H2(ads) on PhEt/Mo(110) (PhEt coverage 2.3 nm⁻²), 1.75 nm² cell, PhEt: ethylbenzene by r2SCAN+rVV10//rev-vdW-DF2 (remark: the same calculation in rev-vdW-DF2 missed its lab check on clean surfaces; it may split as it lands; the clean surface's cell may differ in width) => change in adsorption energy relative to the clean surface (positive = weaker binding) -0.03 eV
NH3(ads) on PhEt/Ru(0001) (PhEt coverage 1.3 nm⁻²), 1.59 nm² cell, PhEt: ethylbenzene by r2SCAN+rVV10//rev-vdW-DF2 (remark: the same calculation in rev-vdW-DF2 missed its lab check on clean surfaces; the clean surface's cell may differ in width) => change in adsorption energy relative to the clean surface (positive = weaker binding) 0.20 eV